{"compound": "tetragonal AgW4", "space_group": "I4/mmm", "system": "(110) face, 4.6-Å-thick slab", "method": "GGA-PBEsol", "electronic density of states near the Fermi level (within about 0.2 eV) [states/eV per atom]": 0.971}